Simulation summary

clean (-111)-oriented monoclinic HfO2 surface, surface O atom (bonded to 2 Hf, and to B of the adsorbate; level with the adsorbate-free surface's top heavy atom) beside intact adsorbed BF3, 0.76 nm⁻² coverage; HSE06 ΔSCF on r²SCAN+rVV10 geometries (remark: its lab check passed, but had no case like this); O 1s binding energy (referenced to the vacuum level of the adsorbate-free surface, calibrated to one measured line): 536.19 eV; EB(O 1s) − EB(substrate O 1s): 0.71 eV
hydroxylated α-Al2O3 (0001) facet with bridge-bonded OH at a surface concentration of 15.3/nm², surface O atom (bonded to H and 2 Al, and to Al of the adsorbate; level with the adsorbate-free surface's top heavy atom; one of 2 alike) beside the adsorbed product of the step O-H* + Al(OiPr)3 → O-Al(OiPr)2* + iPrOH, 0.73 nm⁻² coverage; PBEsol ΔSCF on r²SCAN+rVV10 geometries (remark: its lab check passed, but had no case like this; the product may have lower forms); O 1s binding energy (referenced to the vacuum level of the adsorbate-free surface, calibrated to one measured line): 536.29 eV; EB(O 1s) − EB(substrate O 1s): 1.95 eV
α-cristobalite SiO2(101) surface with 4.9 single silanol groups per nm², surface O atom (bonded to Si, and to Y of the adsorbate; accepting an H bond from O; 0.3 Å below the adsorbate-free surface's top heavy atom) beside the adsorbed product of the step O-H* + YCp3 → O-Y(C5H5)2* + CpH, 0.61 nm⁻² coverage; PBEsol ΔSCF on r²SCAN+rVV10 geometries (remark: its lab check passed, but had no case like this; the product may have lower forms); O 1s binding energy (referenced to the vacuum level of the adsorbate-free surface, calibrated to one measured line): 535.89 eV; EB(O 1s) − EB(substrate O 1s): -2.05 eV
clean (101) face of TiO2 in the anatase structure, O atom (bonded to H and C; donating an H bond to O) of intact adsorbed CF3COOH, 0.86 nm⁻² coverage; PBEsol ΔSCF on r²SCAN+rVV10 geometries (remark: its lab check passed, but had no case like this); O 1s binding energy (referenced to the vacuum level of the adsorbate-free surface, calibrated to one measured line): 539.00 eV; EB(O 1s) − EB(substrate O 1s): 3.33 eV
hydroxylated wurtzite ZnO(10-10), with 3.0 terminal OH, 3.0 bridging OH and 3.0 H2O per nm², surface O atom (bonded to H and Zn, and to Al of the adsorbate; 0.2 Å above the adsorbate-free surface's top heavy atom) beside the adsorbed product of the step O-H* + AlMe2(OiPr) → O-AlMe(OiPr)* + CH4, coverage 0.75 per nm²; r²SCAN ΔSCF on r²SCAN+rVV10 geometries (remark: its lab check passed, but had no case like this; the product may have lower forms); O 1s binding energy (referenced to the vacuum level of the adsorbate-free surface, calibrated to one measured line): 537.31 eV; EB(O 1s) − EB(substrate O 1s): 2.36 eV; initial-state contribution to the O 1s core-level shift relative to the substrate peak: 0.58 eV; O 1s XPS shift due to final-state effects, measured from the substrate's own peak: 1.78 eV
hydroxyl-covered hexagonal La2O3(0001) bearing 10.0 OH groups per square nanometer, surface O atom (bonded to 2 La, and to Zr of the adsorbate; 0.2 Å below the adsorbate-free surface's top heavy atom) beside the adsorbed product of the step O-H* + Zr(NEtMe)4 → O-Zr(NEtMe)3* + HNEtMe, 0.83 nm⁻² coverage; r²SCAN ΔSCF on r²SCAN+rVV10 geometries (remark: its lab check passed, but had no case like this; one of several forms of this termination; the surface is metastable, as it has a lower form; the product may have lower forms; a little less sure, as it converged slowly); O 1s binding energy (referenced to the vacuum level of the adsorbate-free surface, calibrated to one measured line): 532.72 eV
Ge(100)-(2×1), with one Cl on each dimer atom, O atom (in O4Ru; bonded to Ru) of reacted RuO4 (inserted into a surface bond), coverage 0.78 per nm²; PBEsol ΔSCF on r²SCAN+rVV10 geometries (remark: its lab check passed, but had no case like this; other products may be lower; less sure, as electrons probably drifted into a level that the hole pulls down); O 1s binding energy (referenced to the vacuum level of the adsorbate-free surface, calibrated to one measured line): 536.62 eV
bare MgO(100), surface O atom (bonded to 5 Mg, and to W of the adsorbate; 0.3 Å above the adsorbate-free surface's top heavy atom) beside the adsorbed product of the step WF6 → WF5* + F*, coverage 0.71 per nm²; HSE06 ΔSCF on r²SCAN+rVV10 geometries (remark: its lab check passed, but had no case like this; the product may have lower forms); O 1s binding energy (referenced to the vacuum level of the adsorbate-free surface, calibrated to one measured line): 534.23 eV; EB(O 1s) − EB(substrate O 1s): 0.53 eV
Mo(110) (clean surface), O atom (bonded to H and C, and to Mo of the surface) of intact adsorbed 2,2,6,6-tetramethyl-3,5-heptanedione (enol), 0.65 nm⁻² coverage; RPBE ΔSCF on r²SCAN+rVV10 geometries (remark: its lab check passed, but had no case like this); O 1s binding energy (referenced to the Fermi level, calibrated to one measured line): 533.52 eV
Cu(100) (clean surface), O atom (bonded to H and C, and to Cu of the surface; donating an H bond to O) of intact adsorbed acetylacetone (enol), 0.99 nm⁻² coverage; PBEsol ΔSCF on r²SCAN+rVV10 geometries (remark: its lab check passed, but had no case like this); O 1s binding energy (referenced to the Fermi level, calibrated to one measured line): 532.22 eV
Si(111) with a full monolayer of OH in on-top sites, surface O atom (bonded to H and Si, and to Mo of the adsorbate; 0.1 Å below the adsorbate-free surface's top heavy atom; one of 2 alike) beside reacted MoO2Cl2 (split into Cl2MoO (on O) and O (on Si)), 0.87 nm⁻² coverage; r²SCAN ΔSCF on r²SCAN+rVV10 geometries (remark: its lab check passed, but had no case like this; an idealized termination; other products may be lower); O 1s binding energy (referenced to the vacuum level of the adsorbate-free surface, calibrated to one measured line): 536.86 eV
clean (-111)-oriented monoclinic ZrO2 surface, O atom (in C4H9O; bonded to C, and to Zr of the surface; accepting an H bond from O) of reacted tBuOH (split into C4H9O (on Zr) and H (on O)), 0.75 nm⁻² coverage; r²SCAN ΔSCF on r²SCAN+rVV10 geometries (remark: its lab check passed, but had no case like this; other products may be lower); O 1s binding energy (referenced to the vacuum level of the adsorbate-free surface, calibrated to one measured line): 535.68 eV; EB(O 1s) − EB(substrate O 1s): 0.53 eV; initial-state contribution to the O 1s core-level shift relative to the substrate peak: -0.18 eV; O 1s XPS shift due to final-state effects, measured from the substrate's own peak: 0.71 eV